{"formula": "amorphous SiO2 with 4.1 OH/nm²", "case": "GaCl3 adsorbed on a full inhibitor layer of (dimethylamino)trimethylsilane (bound by SiMe3(NMe2) + H* → SiC3H9* + C2H7N; 2.8 per nm²), less one molecule per cell,, 1.45 nm² supercell", "xc": "HSE06-D3(BJ)//r2SCAN+rVV10", "remark": "not checked against measurements; one patch of a glass that a learned potential made; the slab has a lower form", "molecular adsorption energy (negative if bound) [eV]": -1.11}
{"formula": "distorted bare cubic TaN(100) surface", "case": "reaction Hf(NMe2)4 → C8H23HfN4* + H* (by C-H scission, on the surface's metal atoms; Hf(NMe2)4 = tetrakis(dimethylamido)hafnium) at a full inhibitor layer of bis(dimethylamino)dimethylsilane (bound by SiMe2(NMe2)2 → SiC4H12N* + C2H6N*; 1.3 per nm²), less one molecule per cell,, 1.54 nm² supercell", "xc": "rev-vdW-DF2//r2SCAN+rVV10", "remark": "not checked against measurements; its electronic state is in doubt; the ideal slab's distortion is peculiar to this cell", "E_TS − E(separated reactants) [eV]": -2.79, "energy barrier with respect to the adsorbed state [eV]": 0.23, "ΔE‡ shift of the TS level by the inhibitor (inhibited − uninhibited, best site on each) [eV]": 0.05, "energy change of reaction from isolated reactants to adsorbed products [eV]": -3.47}
{"formula": "bare TiN(100)", "case": "reaction C4H7O* + H2O → butanal + OH* at a full inhibitor layer of butanal (bound by butanal → C4H7O* + ½ H2; 5.6 per nm²), 1.78 nm² cell, gas at 10 Pa", "xc": "transition-state theory on rev-vdW-DF2//r2SCAN+rVV10", "remark": "r2SCAN+rVV10 missed its lab check on layers' densities and losses", "decadic logarithm of the reaction probability per incident molecule at 250 °C": -0.3}
{"formula": "bare W(110)", "case": "WF6 adsorbed on a full inhibitor layer of acetylacetone (enol) (bound by Hacac → C5H7O2* + ½ H2; 2.7 per nm²), 1.48 nm² cell", "xc": "transition-state theory on rev-vdW-DF2//r2SCAN+rVV10", "remark": "not checked against measurements; the adsorbed precursor is ionized, so this holds only at about one per cell; with estimated vibrations", "k_B T² d ln k_des/dT for molecular desorption at 400 °C [eV]": 0.51, "base-10 logarithm of the rate constant for desorption of the intact molecule in s⁻¹ at 250 °C": 10.6, "base-10 logarithm of the rate constant for desorption of the intact molecule in s⁻¹ at 400 °C": 11.7, "base-10 logarithm of the rate constant for desorption of the intact molecule in s⁻¹ at 550 °C": 12.4}
{"formula": "bare Cu(110)", "case": "reaction [C6H6N]* + MoCl5 → Cl* + [C6H6N]MoCl4* at a full inhibitor layer of aniline (bound by aniline → C6H6N* + ½ H2; 3.7 per nm²), 1.08 nm² cell", "xc": "r2SCAN+rVV10", "remark": "not checked against measurements; a lower path may exist; an unconfirmed saddle", "E_TS − E(separated reactants) [eV]": -1.05}
{"formula": "aminated m-HfO2(001) (3.8 μ-NH2 and 3.8 μ-OH per nm²)", "case": "reaction C4H9S* → C4H8 + S* + H* at a full inhibitor layer of butanethiol (bound by BuSH + NH2* → C4H9S* + NH3; 3.8 per nm²), 1.06 nm² supercell", "xc": "ωB97M-V//r2SCAN+rVV10", "remark": "r2SCAN+rVV10 missed its lab check on layers' densities and losses; a higher saddle may lie on the way; other bonds change too; the slab has a lower form", "activation barrier [eV]": 3.39}
{"formula": "bare Ru(0001)", "case": "reaction Si(NCO)4 → Si(NCO)3* + NCO*, 1.01 nm² cell", "xc": "rev-vdW-DF2//r2SCAN+rVV10", "remark": "r2SCAN+rVV10 missed its lab check on barriers; a lower path may exist", "energy barrier with respect to the adsorbed state [eV]": 0.94, "E_TS − E(separated reactants) [eV]": -1.44}
{"formula": "Si(100)-(2×1):OH,H (one pair per dimer, OH confined to one side of the dimer row)", "case": "reaction O-H* + Ru(dmbd)(CO)3 → O-Ru(CO)3(dmbd·H)* (Ru(dmbd)(CO)3 = tricarbonyl(2,3-dimethylbutadiene)ruthenium), 1.18 nm² supercell, gas pressure 10 Pa", "xc": "transition-state theory on r2SCAN+rVV10", "remark": "this method missed its lab check on sticking probabilities; the saddle may be that of another motion", "Arrhenius activation energy of the reaction from the adsorbed state at 250 °C [eV]": 1.34, "log10 of the first-order pre-exponential factor for reaction of the adsorbed species in s⁻¹ at 250 °C": 12.5, "log k (base 10, k in s⁻¹) for the surface reaction from the adsorbed state at 250 °C": -0.4, "common logarithm of the rate coefficient for the reverse process (per second) at 250 °C": 3.0, "log10(forward TOF / s⁻¹) at 250 °C, without the back reaction": -8.7}